First-principles data

We ran DD-PBE0 on HSE06 geometries on a Mn substitutional on Ga paired with a Ge substitutional on Ga in gallium(III) nitride (charge 0, spin 5/2, about C1 symmetry, nucleus: Mn with 4 N at 2.06 to 2.11 Å, part of the defect and with the most spin) (remark: transition-metal guests' couplings missed their lab check; the orbital term is left out, and may be large) and found that its isotropic ⁵⁵Mn HFC a_iso is -103 MHz and its A_aniso(⁵⁵Mn) (A∥ = A_iso + 2A_aniso) is -0.89 MHz.